With r2SCAN+rVV10, we obtain for Sc5SiTe4 in #87 an atomic volume of 24 Å3/atom.